When double half-Heusler Ti2Ni2InSb is calculated with HSEsol, the computed band gap is 0.6 eV.

When a neutral Al-on-In antisite in ScInAlN3 (C2/c) (36-atom cell, from the pure elements) is calculated with DFT-HSE06 (remark: doubtful: it includes the strain energy of another functional's geometry), the formation energy is -2.9 eV.

We ran PET-OMAD-S (machine-learned potential) on the cadmium mercury selenide CdHg2Se3 (Cc) and found that its shear modulus (Hill average) is 14.20 GPa, its Young's modulus (Hill average) is 38.94 GPa and its Poisson's ratio (Hill average) is 0.371.

When Fe substituting for Cr (site 2 of 2) in RbCrCl3 (C2/c) (1 in 8) is calculated with DFT-HSE06 (remark: not the ground state), the substitution energy is 0.4 eV.

When a substitutional nickel impurity at the silicon site (NiSi) in tetragonal silicon(IV) sulfide (I-42d) (1 in every 8 substituted) is calculated with BLYP, the net spin moment of the cell is 2.001 μB and the largest spin moment on one atom is 0.804 μB.

We ran PET-MAD-S 1.6 (machine-learned potential) on I substituting for Te in ZrTe (P-6m2) (1 in 18) and found that its substitution energy is 1.5 eV.

We ran PET-OMAD-S (machine-learned potential) on Sn6Te2Se3 (C2) and found that its volume is 28 Å³/atom.

When alpha-cristobalite germanium oxide (100) (7.5 Å thick) is calculated with PBEsol+D3(BJ), the ionization potential is 7.4 eV.

We ran DFT-r2SCAN on the (100) surface of LaBS3 (P21/m) (5.0 Å film) and found that its ionization potential is 5.8 eV.

When the tungsten molybdenum vanadium oxide W2MoVO8 (Cmmm) is calculated with DFT-PBEsol (remark: doubtful), the magnetic moment is 0.0 μB/atom.

We ran EV93 on the magnesium cobalt copper oxide MgCoCuO4 (Imma) (remark: doubtful: the moment doesn't fit the electron count, so bands are partly filled on this k-mesh) and found that its largest spin moment on one atom is 0.863 μB.

When Sn5Ge3Si4 (Pm) is calculated with DFT-r2SCAN, the density of states within about 0.4 eV of the Fermi level is 0.077 states/eV per atom.